First-principles data

Q: What does rev-vdW-DF2 give for an ordered monolayer of the phosphonic acid C2H7O3P (R-PO(OH)2 → RPO3H* + ½ H2, R = ethyl) on bare Al(111) (3.63 molecules per nm², 1 per cell) (remark: this kind of calculation missed its lab check; such changes were mostly too negative; a thicker slab binds a little more weakly)?
A: The change in work function on coating is -1.66 eV.

Q: What does optB88-vdW on rev-vdW-DF2 geometries give for an ordered monolayer of the phosphonic acid C6H6F9O3P (R-PO(OH)2 → RPO3H* + ½ H2, R = 1H,1H,2H,2H-perfluorohexyl) on Ir(111) (clean surface) (molecular coverage 3.14 nm⁻², 2 per periodic cell) (remark: this kind of calculation missed its lab check; such changes were mostly too negative; noisy by about 0.05 eV)?
A: The change in work function on coating is -0.29 eV.

Q: What does BEEF-vdW on rev-vdW-DF2 geometries give for an ordered monolayer of the carboxylic acid C5H10O2 (R-COOH → RCOO* + H*, R = butyl, H* on a surface anion) on bare tetragonal SrTiO3(001), TiO2-ended (molecular coverage 4.95 nm⁻², 3 per periodic cell) (remark: this kind of calculation missed its lab check; such changes were mostly too negative)?
A: The change in work function on coating (the step in the vacuum level, with no band bending) is -0.61 eV.